| formula | symmetry | case | functional | remark | result |
|---|---|---|---|---|---|
| bixbyite In2O3 | - | Re_In, In site, CN = 6 (O), d_avg = 2.18 Å, M = 2 μB (q = +2), 3 μB (q = +1), metastable at q = +2 | DD-r²SCAN | the host also self-traps holes; such values missed their lab check | vertical emission energy for radiative capture of a hole by the defect in charge state +1 1.15 eV; vertical excitation energy from the VBM to the defect level, initial charge state +2 3.11 eV |
| C | #227 | H_i–Sn_C center, spin magnetic moments of 1 and 0 μB in charge states 0 and -1, respectively | r²SCAN | the pair isn't bound at some charges; such energies were too low in their lab check | vertical transition energy for radiative electron capture, initial charge state 0 0.81 eV; vertical excitation energy from the defect level to the CBM, initial charge state -1 1.38 eV; vertical emission energy for radiative capture of a hole by the defect in charge state -1 2.98 eV; vertical excitation energy from the VBM to the defect level, initial charge state 0 3.55 eV |
| rutile TiO2 | - | Os_Ti, spin magnetic moments of 2 and 3 μB in charge states +2 and +1, respectively | HISS | depends on the cell's size; the host also self-traps holes; such values missed their lab check | vertical emission energy for radiative capture of a hole by the defect in charge state +1 0.53 eV; vertical excitation energy from the VBM to the defect level, initial charge state +2 2.43 eV |
| HfO2 | Pca21 | N on O's site, on the O site with 4 Hf neighbours at a mean 2.18 Å, net spin 0 μB at charge +7 and 1 μB at charge +6 | HISS | it has rearranged away from the named sites; a lower electronic state was found; one charge is never the lowest (negative U); an unsure charge correction; a lower structure may be missing; such values missed their lab check | vertical transition energy for radiative electron capture, initial charge state +7 0.98 eV; vertical excitation energy from the VBM to the defect level, initial charge state +7 5.99 eV |
| monoclinic Ga2O3 | - | H_i–Fe_Ga center, at the Ga site with 6 O neighbors (average distance 2.00 Å), spin moment 4 μB in the +2 charge state and 5 μB in the +1 charge state | HISS | the pair isn't bound at some charges; such values missed their lab check | vertical transition energy for radiative electron capture, initial charge state +2 3.60 eV |
| ordered Hf0.5Zr0.5O2 | #7 | Rh_Hf, spin magnetic moments of 2 and 1 μB in charge states +1 and 0, respectively | r²SCAN | such energies were too low in their lab check | vertical transition energy for radiative electron capture, initial charge state +1 2.99 eV |
| 2H-AlN | - | H_i–O_N center, spin magnetic moments of 1 and 0 μB in charge states +1 and 0, respectively | r²SCAN | one charge is never the lowest (negative U); such energies were too low in their lab check | vertical transition energy for radiative electron capture, initial charge state +1 2.48 eV; vertical excitation energy from the VBM to the defect level, initial charge state +1 2.42 eV |
| Si-I | - | O_i–Au_Si center, spin magnetic moments of 1 and 0 μB in charge states 0 and -1, respectively | r²SCAN | such energies were too low in their lab check | vertical transition energy for radiative electron capture, initial charge state 0 0.13 eV; vertical excitation energy from the defect level to the CBM, initial charge state -1 0.34 eV; vertical emission energy for radiative capture of a hole by the defect in charge state -1 0.43 eV; vertical excitation energy from the VBM to the defect level, initial charge state 0 0.64 eV |
| monoclinic ZrO2 | #14 | Pd_Zr, total spin moment of 2 μB in the +2 charge state and 1 μB in the +1 charge state, with a metastable structure in the +1 charge state | HSE06 | the same atoms are lower as another defect; such energies were too low in their lab check | vertical transition energy for radiative electron capture, initial charge state +2 3.95 eV |
| zincblende GaAs | #216 | Zr_Ga, spin magnetic moments of 0 and 1 μB in charge states +1 and 0, respectively | HSE06 | such energies were too low in their lab check | vertical transition energy for radiative electron capture, initial charge state +1 0.23 eV; vertical excitation energy from the defect level to the CBM, initial charge state 0 0.41 eV; vertical emission energy for radiative capture of a hole by the defect in charge state 0 0.94 eV; vertical excitation energy from the VBM to the defect level, initial charge state +1 1.12 eV |
| cubic Y2O3 | #206 | Sb_Y, at the Y site with 6 O neighbors (average distance 2.28 Å), spin moment 1 μB in the -3 charge state and 0 μB in the -4 charge state | r²SCAN | it has rearranged away from the named sites; one charge is never the lowest (negative U); the same atoms are lower as another defect; the host also self-traps holes; such energies were too low in their lab check | vertical emission energy for radiative capture of a hole by the defect in charge state -4 3.36 eV |
| 4H-SiC | P63mc | As on Si's site next to Cl on C's site, on the hexagonal site of Si and the quasi-cubic site of C, net spin 0 μB at charge +2 and 1 μB at charge +1, in a metastable form at charge +1 | DD-r²SCAN | such values missed their lab check | vertical transition energy for radiative electron capture, initial charge state +2 0.53 eV; vertical excitation energy from the defect level to the CBM, initial charge state +1 1.78 eV; vertical emission energy for radiative capture of a hole by the defect in charge state +1 1.72 eV; vertical excitation energy from the VBM to the defect level, initial charge state +2 2.97 eV |
| wurtzite GaN | P63mc | Li on Ga's site next to O on N's site, net spin 1 μB at charge 0 and 0 μB at charge -1 | DD-r²SCAN | such values missed their lab check | vertical transition energy for radiative electron capture, initial charge state 0 1.81 eV; vertical excitation energy from the VBM to the defect level, initial charge state 0 1.88 eV |
| InGaZnO4 | #10 | Sn_In–N_O center, ordered cations, In-site coordination 6 O (2.19 Å mean) and O-site coordination 3 In + 1 Zn (2.12 Å mean), magnetic moment 2 μB at charge +2 and 1 μB at charge +1, metastable structure in charge state +1 | HISS | one charge is never the lowest (negative U); the pair isn't bound at some charges; such values missed their lab check | vertical transition energy for radiative electron capture, initial charge state +2 1.77 eV; vertical excitation energy from the VBM to the defect level, initial charge state +2 2.28 eV |
| corundum (Al2O3) | - | Zn_Al, spin magnetic moments of 2 and 1 μB in charge states +1 and 0, respectively | HISS | such values missed their lab check | vertical transition energy for radiative electron capture, initial charge state +1 6.88 eV; vertical excitation energy from the VBM to the defect level, initial charge state +1 2.57 eV |